DFT (PBEsol) gives the band of the O-H stretch of OH bonded to Hf (the 2nd highest in wavenumber of 3 such; one mode per cell) at the reacting site after the step O-HfCl(OH)2* + H2O → O-Hf(OH)3* + HCl (earlier: HfCl4 binds at O-H and loses Cl as HCl, then H2O replaces the grafted group's Cl with OH, releasing HCl (twice)) on OH-terminated α-cristobalite SiO2(101) with 4.9 single Si-OH groups per nm² (1.6 nm² cell) (remark: the product may have lower forms) an average length of the bonds undergoing the stretching vibration of 0.969 Å.
DFT (PBEsol) predicts that the band of the Si-N stretch of NH2 bonded to Si (mixed with the motion of the slab's own bonds; 4 modes per cell) at the reacting site before the step Ru(chd)(CO)3 → Ru(chd)(CO)2* + CO (chd = 1,3-cyclohexadiene) on β-Si3N4(0001) surface terminated with 6.0 NH2 and 6.0 NH per nm² (1.5 nm² cell) has an average length of the bonds undergoing the stretching vibration of 1.732 Å.
rev-vdW-DF2 predicts that the band of the Ge-Cl stretch of Cl bonded to Ge (one mode per cell) at the reacting site before the step MoO2Cl* → MoO2* + Cl* (earlier: MoO2Cl2 dissociates at its bond to Cl) on pristine Ge(100) in the p(2×2) asymmetric-dimer structure (1.3 nm² cell) has an average length of the bonds undergoing the stretching vibration of 2.219 Å.
DFT (PBEsol) gives the band of the O-H stretch of OH bonded to Hf and La (one mode per cell) at the reacting site after the step O-H* + O-HfCl3* → (O)2HfCl2* + HCl (earlier: HfCl4 binds at O-H and loses Cl as HCl) on hydroxylated h-La2O3(0001) (10.0 OH nm⁻²) (1.2 nm² cell) (remark: one of several forms of this termination; the product may have lower forms) an average length of the bonds undergoing the stretching vibration of 0.974 Å.
r²SCAN+rVV10 gives the band of the O-H stretch of weakly hydrogen-bonded OH bonded to Ga (one mode per cell) at the reacting site before the step O-H* + O-SiH2(NHtBu)* → (O)2SiH2* + tBuNH2 (earlier: SiH2(NHtBu)2 binds at O-H and loses NHtBu as tBuNH2) on a-InGaZnO4 surface at a coverage of 6.9 OH/nm² (1.2 nm² cell) (remark: one small patch, and a learned potential made the glass) an average length of the bonds undergoing the stretching vibration of 0.961 Å, an interatomic force constant along the bond axis, from the Cartesian Hessian of 50.0 eV/Å² and a hydrogen-bonding distance r(H···C) of 2.43 Å.
r²SCAN+rVV10 predicts that the band of the symmetric Si-C stretch of CH3 bonded to Si (one mode per cell) at the reacting site before the step O-H* + O-SiMe2(NMe2)* → (O)2SiMe2* + HNMe2 (earlier: SiMe2(NMe2)2 binds at O-H and loses NMe2 as HNMe2) on hydroxylated α-Al2O3(0001) slab bearing 15.3 bridging OH per square nanometer of surface (1.4 nm² cell) has an average length of the bonds undergoing the stretching vibration of 1.873 Å, an interatomic force constant along the bond axis, from the Cartesian Hessian of 14.3 eV/Å² and a relative contribution of the named vibration to the band of 58 %.
rev-vdW-DF2 predicts that the band of the symmetric C-H stretch of CH3 bonded to S (one mode per cell) at the reacting site after the step OH* + MeSO3H → O3SMe* + H2O on hydroxylated m-HfO2(-111) with 2.3 terminal and 2.3 bridging OH groups per nm² (1.3 nm² cell) (remark: the product may have lower forms) has an average length of the bonds undergoing the stretching vibration of 1.098 Å.
rev-vdW-DF2 gives the band of the antisymmetric Ru-N stretch of N bonded to C and three Ru (2 modes per cell) at the reacting site after the step NMe2* → NMe* + CH3* (earlier: NMe2 is adsorbed alone) on bare Ru(0001) (1.0 nm² cell) (remark: the product may have lower forms) an average length of the bonds undergoing the stretching vibration of 2.017 Å.
r²SCAN+rVV10 predicts that the band of the Si-H stretch of SiH bonded to two Cl and Si (one mode per cell) at the reacting site after the step SiH2Cl2(g) → SiHCl2* + H* (at an adatom and the nearest rest atom (bare Si and bare Si)) on clean Si(111)-2×2 with adatoms (1.5 nm² cell) (remark: the product may have lower forms) has an average length of the bonds undergoing the stretching vibration of 1.478 Å and an interatomic force constant along the bond axis, from the Cartesian Hessian of 17.4 eV/Å².
rev-vdW-DF2 gives the band of the Ir-C stretch of CH2 bonded to C and Ir (one mode per cell) at the reacting site after the step Ru(EtCp)2 → C14H17Ru* + H* (Ru(EtCp)2 dissociates at a C-H bond of an ethyl's CH3) on Ir(111), with a quarter layer of O in fcc hollows (2×2) (1.0 nm² cell) (remark: the product may have lower forms) an average length of the bonds undergoing the stretching vibration of 2.130 Å.
rev-vdW-DF2 predicts that the band of the symmetric Ru-C stretch of CH2 bonded to C and Ru (one mode per cell) at the reacting site after the step Ru(dmbd)(CO)3 → Ru(dmbd)(CO)2* + CO* (dmbd = 2,3-dimethylbutadiene) on bare Mo(110) (1.1 nm² cell) (remark: the product may have lower forms) has an average length of the bonds undergoing the stretching vibration of 2.189 Å.
r²SCAN+rVV10 predicts that the band of the antisymmetric Si-C stretch of CH3 bonded to Si (mixed with the rock of CH3 bonded to Si; one mode per cell) at the reacting site after the step O-H* + SiMe3(NMe2) → O-SiMe3* + HNMe2 on hydroxylated monoclinic ZrO2(001), with 7.5 bridging OH per nm² (1.1 nm² cell) (remark: the product may have lower forms) has an average length of the bonds undergoing the stretching vibration of 1.867 Å, an interatomic force constant along the bond axis, from the Cartesian Hessian of 14.8 eV/Å² and a relative contribution of the named vibration to the band of 59 %.